Computed values

fluorinated bixbyite Y2O3(111) with 3.1 F/nm², reaction Y* + 3 F* + 2 CH3OH(g) → Y vacancy + YF(OCH3)2(g) + 2 HF(g) at a top Y atom (originally bonded to 3 O and 3 F), 1.94 nm² cell by rev-vdW-DF2//r2SCAN+rVV10 (remark: r2SCAN+rVV10 missed its lab check on which materials etch) -> overall reaction energy, normalized per atom removed 8.97 eV
fluorinated (-111) facet of m-HfO2 carrying 18.3 F per square nanometre, reaction Hf* + 4 F* + 3 Hacnac(g) → Hf vacancy + HfF(acnac)3(g) + 3 HF(g) (acnac = 4-iminopent-2-en-2-olate) at a top Hf atom (originally bonded to 6 F; already out on the surface, 6.3 Å from its lattice site), in a rebuilt form of the surface, 1.31 nm² cell by r2SCAN+rVV10 (remark: this method missed its lab check on which materials etch; the surface has many rebuilt forms, and lower ones may exist; the surface is metastable, as it has a lower form) -> overall reaction energy, normalized per atom removed 2.86 eV
Cu2O (111) surface, no adsorbates, reaction Cu* + HCl(g) + pyridine(g) → Cu vacancy holding 1 H + CuCl(py)(g) (py = pyridine) at a top Cu atom (originally bonded to 1 O), 1.24 nm² cell by HSE06-D3(BJ)//r2SCAN+rVV10 (remark: not checked against measurements; its electronic state is in doubt) -> overall reaction energy, normalized per atom removed 0.33 eV
GaF3 in amorphous form, reaction Ga* + 3 F* + 3 H(Me2amd)(g) → Ga vacancy + Ga(Me2amd)3(g) + 3 HF(g) (Me2amd = N,N'-dimethylacetamidinate) at a top Ga atom (originally bonded to 5 F), 1.39 nm² cell by HSE06-D3(BJ)//r2SCAN+rVV10 (remark: r2SCAN+rVV10 missed its lab check on which materials etch; one site of one small amorphous model) -> overall reaction energy, normalized per atom removed 2.74 eV
ZrF4 in amorphous form, reaction Zr* + 4 F* + Si(CH3)3(OCH3)(g) → Zr vacancy + ZrF3(OCH3)(g) + SiF(CH3)3(g) at a top Zr atom (originally bonded to 6 F), 1.39 nm² cell by HSE06-D3(BJ)//r2SCAN+rVV10 (remark: r2SCAN+rVV10 missed its lab check on which materials etch; one site of one small amorphous model) -> overall reaction energy, normalized per atom removed 2.55 eV
bulk ScF3 [Pm-3m], etch reaction ScF3(s) + en(g) → ScF3(en)(g) (en = ethylenediamine) by HSE06-D3(BJ)//r2SCAN+rVV10 (remark: only r2SCAN+rVV10 has a lab check's verdict) -> overall reaction energy, normalized per atom removed 1.58 eV
(111) facet of SrF2, reaction Sr* + 2 F* + 2 CH3COOH(g) → Sr vacancy + Sr(CH3COO)2(g) + 2 HF(g) at a top Sr atom (originally bonded to 7 F), 1.29 nm² cell by ωB97M-V//r2SCAN+rVV10 (remark: r2SCAN+rVV10 missed its lab check on which materials etch) -> overall reaction energy, normalized per atom removed 6.06 eV
SnF4 in its bulk form [I4/mmm], etch reaction SnF4(s) + 2 CH3SH(g) → SnF2(SCH3)2(g) + 2 HF(g) by rev-vdW-DF2//r2SCAN+rVV10 (remark: only r2SCAN+rVV10 has a lab check's verdict) -> overall reaction energy, normalized per atom removed 0.85 eV